DFT results

initially bare amorphous InGaZnO4, then modified (added HF: 7.7 per nm²), recoil ejection of H2O from the surface, kick along the outward normal to the group H2O as a whole, which has 1 O-Zn bond to the surface and whose O lies 0.65 Å below the highest atom, 1.16 nm² cell at 0 K, one trajectory after a recoil of 1.765 eV | r²SCAN molecular dynamics (remark: may be off, as the trajectory didn't conserve energy well; a learned potential made the glass) | Δz of H₂O at 133.3 fs 3.51 angstrom | Δz of H₂O at 158.8 fs 4.00 angstrom